DFT results

crystal, symmetry, system, functional, remark, result
titanium vanadium tungsten silicide Ti6VW3Si6, "P312, no. 149", -, DFT-r2SCAN, -, formation energy per atom -0.65 eV atom⁻¹
Mg3Sn, -, "(0001) film, about 13 Å thick", PW91, -, D(E) averaged from about 0.2 eV below to about 0.2 eV above E_F 0.404 states/eV per atom
NbSSe, R3m, "sheet, 2 layers", PBE+D3(BJ), -, energy of cleavage 0.62 J m⁻²
intermetallic SrAl4, "I4/mmm, no. 139", -, MACE-MPA-0 (machine-learned potential), -, atomic volume 22.1 Å3/atom
zinc-blende Sn0.5Ge0.5, -, -, PET-MAD-S 1.6 (machine-learned potential), -, formation energy per atom 0.02 eV atom⁻¹
(11-20) Al2GaNP2 surface, "P3m1, no. 156", 5.5 Å thick film, DFT-PBE, doubtful: it includes the strain energy of another functional's geometry, surface energy per unit area 0.76 J m⁻²
TaPt3S2Se6, Pm, -, optB88-vdW, -, D(E) averaged from about 0.4 eV below to about 0.4 eV above E_F 0.257 states/eV per atom
CuPt-ordered In0.5Ga0.5As, -, -, DFT-PBEsol, -, formation energy per atom -0.23 eV atom⁻¹